Q: What does r2SCAN+rVV10//rev-vdW-DF2 give for Al(CH3)3* → Al(CH3)2* + CH3* on the Al/Sc-terminated Al3Sc(111) surface with 16.4 preadsorbed Al atoms/nm² (A = 1.16 nm²) (remark: the same calculation in rev-vdW-DF2 missed its lab check on clean surfaces' barriers; the surface itself rearranges; only an estimate, as no saddle converged)?
A: The energy of the transition state relative to the gas-phase reactant is -1.10 eV and the energy of the transition state less that on the clean surface, both relative to the gas is -0.11 eV.

Q: What does PBEsol ΔSCF on r2SCAN+rVV10 geometries give for a Cl atom (bonded to Al of the surface) of reacted SiMe3Cl (split into C3H9Si (on Al and N) and Cl (on Al)) on clean AlN(10-10) surface (adsorption density 1.08 nm⁻²) (remark: its lab check passed, but had no case like this; other products may be lower)?
A: The core-level Cl 2p3/2 binding energy (from the vacuum level of the adsorbate-free surface, calibrated to one measured line) is 203.54 eV.